DFT results

CrAlSe3 [Cmc21] was studied in LDA, where its largest atomic spin magnetic moment equals 2.772 μ_B.
Within HSE06, zirconium monosulfide [No. 129] ((001)-plane biaxial strain: +2%) is found to have a D(E) averaged from about 0.2 eV below to about 0.2 eV above EF of 0.520 states/eV per atom and a ⟨σ∥⟩ (tension positive) of 4.273 GPa.
Within PBEsol, Ca2PdN2 [I4/mmm] is found to have a room-temperature resistivity of 36 μΩ·cm.
Sc4Se3SCl4 [No. 42] was studied in HSE06+D3, where its crystal density equals 3.280 g cm⁻³, its average nearest-neighbor distance equals 2.550 Å, its cell parameter a equals 7.458 Å, its lattice parameter b equals 10.58 Å, its c lattice constant equals 15.16 Å and its average distance from S to its 4 nearest neighbors equals 2.594 Å.